DFT results

free-standing HfO2 slab (parent phase: polar orthorhombic Pca21, orientation: (010), cation layers: 4), c as the polar axis, 2 O removed from each side per 26 Å² cell, 2 F added for every O removed
functional: HSE06 on r²SCAN+rVV10 geometries
remark: this method missed its lab check; it may have no barrier to the lower form; only metastable; the k-mesh can miss a band edge
ionisation energy I from bulk Ev at the face with higher E_vac: 11.03 eV
depth of the bulk valence band maximum below the lower of the two surface vacuum levels: 8.57 eV

m-Hf0.5Zr0.5O2 (-101) slab in vacuum (P21/c, 8 cation layers), alternating Hf/Zr layers, coverage of 1 H2O per 35 Å² surface cell on each side
functional: one-shot HSE06 on r²SCAN+rVV10 orbitals and geometries
remark: this method missed its lab check; sensitive to the arrangement of H; the k-mesh can miss a band edge
ionisation energy from the bulk band edge (mean of both faces): 7.70 eV

m-ZrO2 (-101) slab in vacuum (P21/c, 8 cation layers), each surface carrying 4 added H2O per 35 Å²
functional: r²SCAN+rVV10
remark: not checked against measurements; some molecules are loosely bound and turn easily; sensitive to the arrangement of H; the k-mesh can miss a band edge
ionisation energy (mean of both faces): 6.29 eV
electron affinity χ (two-surface average): 2.07 eV
theoretical band gap (counting any surface states): 4.21 eV